We ran r2SCAN meta-GGA on the Mn–P complex (MnGa–PN) in wurtzite gallium nitride (P6_3mc, hexagonal) (lowest-energy configuration for each charge state) (remark: not checked against measurements) and found that its lowest principal value of the elastic dipole tensor for q = +2, EF = E_VBM (positive = expansive) is 10.9 eV, its median eigenvalue of Pij for q = +2 and EF = Ev (positive = lattice expansion) is 18.3 eV and its largest elastic dipole eigenvalue at charge +2, Fermi energy at the valence-band maximum (positive if the lattice expands) is 18.3 eV.